DFT results

According to HSE06 hybrid DFT, Zn₂Au₂CaSr (space group P3̄m1) has a calculated band gap Eg of 0.00 eV.
According to HSE06 hybrid DFT, Pt2CuB (space group Imma) has a calculated band gap Eg of 0.00 eV.
At the DFT (PBEsol) level, B₂NP (space group P4̄m2) (+2.4% equibiaxial strain in (001)) shows a calculated band gap Eg of 0.29 eV.
According to DFT-LDA, AuCu₂AsSe₄ (space group I4̄2m) has a calculated band gap Eg of 0.00 eV.
According to r2SCAN0, Au₂RbCs₃P₂ (space group Pm) (+3% equibiaxial strain in (001)) has a calculated band gap Eg of 2.30 eV.
According to HSE06 hybrid DFT, Ga₂Ir₂Gd (space group I4/mmm) has a calculated band gap Eg of 0.00 eV.
At the HSE06 hybrid DFT level, Ga₂LiNaSe₄ (space group I4̄) shows a calculated band gap Eg of 3.03 eV.
According to HSE06 hybrid DFT, indium antimonide (-1.2% strain applied along the [001] axis) has a calculated band gap Eg of 0.26 eV. In experiments on unstrained InSb (sphalerite, F-43m), the band gap is 0.18 eV (at Γ).
At the BEEF-vdW level, KFrI₂ (space group R3̄m) (-3% equibiaxial strain in (0001)) shows a calculated band gap Eg of 3.60 eV.
According to HISS+SOC, GaHg₂CuTe₃S (space group Cm) has a calculated band gap Eg of 0.87 eV.
At the GW (G₀W₀@HSE06) level, calcium nitride hydride (space group R3̄m) shows a calculated band gap Eg of 3.38 eV.
At the vdW-DF2 level, LaTa2Ir2 (space group I4/mmm) shows a calculated band gap Eg of 0.00 eV.
At the PBE0 level, AuRb₂Cs₂Br₃ (space group Cmmm) shows a calculated band gap Eg of 4.64 eV.
According to r2SCAN meta-GGA, AuSrSi (space group P6̄m2) has a calculated band gap Eg of 0.00 eV.
According to B3PW91, Al₂AsSb (space group I4̄2d) has a calculated band gap Eg of 2.28 eV.
At the HSE06 hybrid DFT level, CoMn (space group Pmma) (-0.5% equibiaxial strain in (001)) shows a calculated band gap Eg of 0.00 eV.
According to PBE0, Zn₂Cd₂SeTe₃ (space group P4̄m2) has a calculated band gap Eg of 2.22 eV.
According to TASK, SrAl2C2 (space group P-3m1) has a calculated band gap Eg of 1.08 eV.
At the GW (G₀W₀@HSE06) level, LiGaSe2 (space group P-4m2) shows a calculated band gap Eg of 3.14 eV. When LiGaSe2 (Pna21) is measured, the band gap is 3.57 eV.
According to DSH, CdInGaSe2Te2 (space group C2) (-2.4% uniaxial strain along [001]) has a calculated band gap Eg of 2.03 eV.
At the r2SCAN+D3(BJ) level, Rb₂SeI₆ (space group Fm3̄m) shows a calculated band gap Eg of 1.06 eV.
According to HSEsol, Mg2SeTe (space group R-3m) has a calculated band gap Eg of 1.11 eV.
According to HISS, InSnRbBr₅Cl (space group P1) (remark: doubtful: the cells may differ in a second way, such as a distortion that only some of them made, so their differences needn't come from the stated change) has a calculated band gap Eg of 3.72 eV.
According to HSE06 hybrid DFT, ZnAg₃Sc₂Mg₂ (space group P4̄m2) has a calculated band gap Eg of 0.00 eV.